DFT-PBE run on Li3ZnSn intermetallic in R3m, +3.6% [0001] uniaxial strain finished: volume = 17.6 Å³ per atom
DFT-PBE run on GeSb2Te4 in I-4m2 finished: density = 6.093 g/cm³, mean distance to the nearest neighbour = 3.020 Å, lattice constant a = 6.101 Å, lattice constant c = 12.10 Å, mean distance from the Sb site to its 6 nearest neighbours = 3.057 Å [measured: GeSb2Te4 (stable, layered, R-3m): density = 6.467 g/cm³ (calculated from lattice parameters)]
DFT-PBE run on Mo2Ru intermetallic in Fm-3m finished: formation energy = 0.72 eV per atom
DFT-PBE run on copper cobalt sulfide (CuCoS2) in P-6m2 finished: density of states within about 0.4 eV of the Fermi level = 0.717 states/eV per atom, spin polarisation near the Fermi level = -41.62 %, largest spin moment on one atom = 1.581 μB
PET-MAD-S 1.6+D3(BJ) (machine-learned potential) run on CdMoO6Te in P-421m, biaxially strained by +2% in the (001) plane finished: lowest optical phonon at the zone centre (negative if imaginary) = 39.67 cm⁻¹
PBE+D3(BJ) run on titanium sulfide (TiS2) in P-3m1, biaxially strained by +2% in the (0001) plane (remark: without LO-TO splitting) finished: highest zone-center phonon frequency = 364 cm⁻¹
DFT-r2SCAN run on CMg2Na4S2 in P4/mmm finished: lowest optical phonon at the zone centre (negative if imaginary) = 90.51 cm⁻¹
DFT-PBEsol run on scandium yttrium nitride (Sc2YN3) in P-3m1, biaxially strained by -1% in the (0001) plane finished: lattice constant a = 3.224 Å, lattice constant c = 8.013 Å, density = 5.085 g/cm³, mean distance to the nearest neighbour = 2.275 Å, shortest distance from Y to its first shell of neighbours = 2.356 Å, longest distance from Y to its first shell of neighbours = 2.356 Å